Calculated properties

Task: estimate the DFT (r2SCAN) result for Sr4Ti5Si4O22(010) surface (C2/m) (outermost layer a half layer of Ti2O12, subsurface Sr4Ti3Si4O10).
Answer: theoretical gap at face 1.21 eV

Task: estimate the DFT (r2SCAN) result for Ti3Ni4Sb4(101) surface (I-42m) (outermost layer a half layer of Sb, subsurface Ni).
Answer: theoretical gap at face 0.20 eV

Task: estimate the DFT (r2SCAN) result for 3C-carborundum(110) surface (F-43m) (outermost layer SiC, subsurface SiC).
Answer: theoretical gap at face 0.61 eV

Task: estimate the r2SCAN+rVV10 result for Te2Se(11-20) surface (P63mc) (outermost layer Te2Se, subsurface Te2Se).
Answer: theoretical gap at face 0.37 eV

Q: What does DFT (r2SCAN) give for barium selenite(10-1) surface (P21/m) (outermost layer Se, subsurface 2 O)?
A: The theoretical gap at face is 4.18 eV.

Q: What does DFT (r2SCAN) give for the (101) surface of AgRh(SO4)2 (C2/m) (ending in O over 3 O)?
A: The theoretical gap at face is 0.63 eV.

Q: What does DFT (r2SCAN) give for the (11-1) surface of HoNbO4 (C2/c) (ending in O over Ho) (remark: 4f levels left out)?
A: The theoretical gap at face is 4.14 eV.

Q: What does DFT (r2SCAN) give for Ba2V2Te2O11(001) surface (P21/m) (outermost layer O, subsurface V, 2 O, O, BaO and 2 Te)?
A: The theoretical gap at face is 3.35 eV.

Task: estimate the r2SCAN+rVV10 result for GaS2(11-1) surface (P-1) (outermost layer S, subsurface Ga).
Answer: theoretical gap at face 1.40 eV

Q: What does r2SCAN+rVV10 give for ordered SnSe1.5S0.5(-111) surface (P-1) (outermost layer Se, subsurface S)?
A: The theoretical gap at face is 0.71 eV.

Q: What does r2SCAN+rVV10 give for Bi(TeO3)I(210) surface (P21/c) (outermost layer Bi, subsurface BiTeO2)?
A: The theoretical gap at face is 2.56 eV.

Q: What does DFT (r2SCAN) give for molybdic oxide(110) surface (Cmcm) (outermost layer O, subsurface Mo)?
A: The theoretical gap at face is 1.67 eV.

Task: estimate the DFT (r2SCAN) result for the (011) surface of BaSe2O5 (P21/c) (ending in half a plane of O over Se, O, O, Se, half a plane of O and O).
Answer: theoretical gap at face 3.41 eV

Task: estimate the r2SCAN+rVV10 result for vanadyl trifluoride(001) surface (P21/c) (outermost layer F, subsurface O).
Answer: theoretical gap at face 3.61 eV

Q: What does DFT (r2SCAN) give for the (101) surface of SrCu2(SeO3)2Cl2 (P21) (ending in Cl over CuCl, SeO and SrO)?
A: The theoretical gap at face is 0.82 eV.

Task: estimate the DFT (r2SCAN) result for wurtzite-derived cadmium germanium nitride(010) surface (outermost layer N, subsurface CdGe).
Answer: theoretical gap at face 1.25 eV

Q: What does DFT (r2SCAN) give for Sr6Y2Al4O15(001) surface (C2) (outermost layer a half layer of Sr, subsurface O)?
A: The theoretical gap at face is 1.92 eV.